First-principles data

a-InGaZnO₄, Zn atom (bonded to 4 O; 2.56 Å from the defect) at an O vacancy holding two H (charge 0; as two H on metals; the missing O was bonded to 3 In and 1 Zn; nearest metals In at 1.8 Å, Zn at 2.0 Å, In at 2.2 Å, In at 2.6 Å and Ga at 3.5 Å) by DFT (r2SCAN) (remark: not checked against measurements; a learned potential made the glass; includes a lasting rearrangement of the glass; with the core hole its sign may differ) => initial-state contribution to the Zn 1s binding energy shift from the average over Zn atoms in the defect-free film 0.48 eV, initial-state Zn 1s core-level binding energy shift relative to the same atom in the defect-free structure 0.14 eV